- O(2×2)/Ru(0001) surface with hcp-site O at 1/4 ML coverage, intact adsorbed N2O, θ = 0.99 nm⁻²: r2SCAN on r2SCAN+rVV10 geometries (remark: at best metastable, as a reacted form is lower) work function with the adsorbate 5.05 eV
- bare (110)-oriented molybdenum surface, reacted EtI (split into C2H5 (on Mo) and I (on Mo)), θ = 0.89 nm⁻²: r2SCAN on r2SCAN+rVV10 geometries (remark: other products may be lower) work function with the adsorbate 3.92 eV